First-principles data

According to ωB97M-V//ωB97X-D3(BJ), the vapor-phase ligand metathesis of RhCl(CO)2 with GeH4 giving RhH(CO)2 and GeH3Cl (remark: not checked against measurements) has a H(TS) − ΣH(isolated starting reactants) at 298 K for step 2 of 2 on the singlet path of -32.6 kJ/mol.